compound, symmetry, case, functional, remark, result, measured
Ta₂VC₃ (tantalum vanadium carbide), P3̄m1, -, DFT-PBE, -, elastic stiffness constant C33 528.5 GPa; elastic stiffness constant C44 231.1 GPa; νH 0.229; longitudinal acoustic velocity (polycrystalline average) 7.029 km s⁻¹; isotropic aggregate VS 4.166 km s⁻¹; Debye temperature (elastic) 626.6 K, -
AlIn5N2As3Sb, P1, -, DFT-PBEsol, -, DOS within ~0.4 eV of EF 0.107 states/eV per atom, -
GaAl₂PAs₂, P1, -, GFN1-xTB (tight binding), -, shear modulus (VRH average) 31.02 GPa; Young's modulus (Voigt–Reuss–Hill average) 80.53 GPa; highest zone-center phonon frequency of the computed cell 400.0 cm^-1; ΔE_mix vs. P3m1 Ga₃PAs₂ and P3m1 Al₃PAs₂ -31.80 meV per atom; νH 0.298; estimated Vickers hardness (empirical correlation) 4.685 GPa, -
PbSi₂C₃, Imm2, "gallium replacing silicon, 1-in-10 replacement", DFT-PBE, doubtful, total spin moment per cell 0.489 μ_B; maximum local spin moment 0.056 μ_B, -
Ga₆PNAs₃Sb, Cm, -, DFT-r2SCAN, doubtful: it includes the strain energy of another functional's geometry, formation enthalpy -0.3 eV per atom, -
BiSnSbTe₄, C2/m, "two-dimensional (2D) nanosheet, 2 monolayers", HSE06@PBE, -, CBM depth below vacuum 4.2 eV, -
Pt₃Pd₅Ge₄Si₄, Pm, -, DFT-PBE, doubtful: it includes the strain energy of another functional's geometry, ΔE_mix vs. Pm Pt₂GeSi and Pm Pd₂GeSi -12.88 meV per atom, -
stishovite (SiO2), P42/mnm, "(100) surface, 18.9 Å film", LAK, -, valence band maximum below the vacuum level 9.1 eV, SiO2 (amorphous): ionisation energy = 9.4 eV
GaIn₂As₂Sb, P3m1, "neutral antimony on the arsenic site (site 2 of 4), 36-atom supercell, referenced to the pure elements", DFT-PBEsol, -, formation energy E_f 0.4 eV, -
GeSiN₂O, P2₁, "sulfur replacing nitrogen (next to 1 Ge and 2 Si), doped with 8.33% sulfur", DFT-PBEsol, -, "cell parameter a 5.432 angstrom; lattice constant b 5.055 angstrom; lattice constant c 5.456 angstrom; doped-site bond distance d_avg, averaged over the 3 nearest neighbours 2.263 angstrom; atomic volume change ΔΩ/Ω0 3.466 %", -
SnSi₅Ge₆, P3m1, "neutral tin on the germanium site (site 6 of 6), 36-atom supercell, referenced to the pure elements", DFT-PBE, -, formation energy E_f 0.3 eV, -
Hf2ZrBC2, P3m1, "Nb substituting for Zr, 1 in 4", DFT-PBE, -, energy of substitution -0.1 eV, -
HfTiS4, P3m1, "V substituting for Ti, 1 in 4", DFT (LDA), -, total spin moment per cell 1 μ_B; maximum local spin moment 0.843 μ_B, -
ZnBeSTe, Cm, -, PET-OMat-S (machine-learned potential), without LO-TO splitting, ω_max(Γ) 520 cm^-1, -
In₃P₂Sb, P3m1, -, DFT-PBEsol, -, computed electronic gap between occupied and empty levels 0.000 eV, -
intermetallic Mg₂AlIn, P2/m, "silicon replacing aluminum, 1-in-8 replacement", DFT-PBE, doubtful: it includes the strain energy of another functional's geometry, energy of substitution 0.5 eV, -
CaAgP (calcium silver phosphide), P6̄2m, "(101̄0) slab, 6.1 Å thick film", SevenNet-0 (machine-learned potential), -, surface energy σ 0.8 J m⁻², -
GeSSe, P3m1, "two-dimensional (2D) nanosheet, 1L nanosheet", DFT (LDA), doubtful, valence band maximum below the vacuum level 5.6 eV, -
ScAlO₃ (scandium aluminum oxide), R3̄, "(112̄0) slab, 7.5 Å thick film", DFT-r2SCAN, -, valence band maximum below the vacuum level 6.5 eV, -
In, -, "(001)-oriented film, ~12 Å thick, outermost In replaced by Au", DFT-PBE, -, average distance from each atom to its closest neighbor 2.744 angstrom; separation of the outermost nuclei along the surface normal 8.269 angstrom; shortest interatomic distance between a substituted site and the remainder of the film 2.737 angstrom, -
Hf₂P₂S, P3̄m1, -, revPBE, doubtful: it includes the strain energy of another functional's geometry, formation enthalpy -0.8 eV per atom, -
intermetallic NbZrZn₂, Cmm2, -, SevenNet-0 (machine-learned potential), -, V/N 18 Å³/atom, -
Li₂MnCl₄ (lithium manganese chloride), Fmmm, "neutral lithium on the manganese site, 28-atom supercell, referenced to the pure elements", revPBE, doubtful: it includes the strain energy of another functional's geometry, formation energy E_f -0.3 eV, -
MoWSeTe₃, P3m1, "bismuth replacing molybdenum, 1-in-4 replacement", DFT-PBE, doubtful, total spin moment per cell 0.000 μ_B; maximum local spin moment 0.000 μ_B, -
AlScGaN3, I4mm, "(110) surface, 4.3 Å film", DFT-PBE, -, CBM depth below vacuum 2.8 eV, -
Ga₃In₃Se₄Te₂, Cm, "two-dimensional (2D) nanosheet, 1L nanosheet", PET-MAD-S 1.6+D3(BJ) (machine-learned potential), -, formation enthalpy -0.5 eV per atom, -
Co₃NiSi₈ (cobalt nickel silicide), Fmmm, "iron replacing cobalt (site 2 of 2), 1-in-6 replacement", r2SCAN+rVV10, doubtful: it includes the strain energy of another functional's geometry, energy of substitution 0.9 eV, -
CO₂, -, "(0001)-oriented film, ~8 Å thick, outermost O replaced by S", DFT-PBEsol, -, average distance from each atom to its closest neighbor 1.411 angstrom; separation of the outermost nuclei along the surface normal 8.876 angstrom; shortest interatomic distance between a substituted site and the remainder of the film 1.599 angstrom, -
CuZrSiAs (1 0 0) surface, P4/nmm, 3.7 Å thick film, DFT-PBE, -, DOS within ~0.2 eV of EF 0.555 states/eV per atom, -
intermetallic PtNiAl₂ (1 0 0) surface, I4/mmm, 4.1 Å thick film, DFT-r2SCAN, -, surface energy σ 1.6 J m⁻², -
cubic Laves phase Ni₂Sc, -, "neutral nickel vacancy, supercell size: 24 atoms", DFT-PBEsol, -, DOS within ~0.4 eV of EF 0.808 states/eV per atom, -
SnGe (tin germanide), P2₁/m, -, PBE+D3, -, DOS within ~0.4 eV of EF 0.109 states/eV per atom, -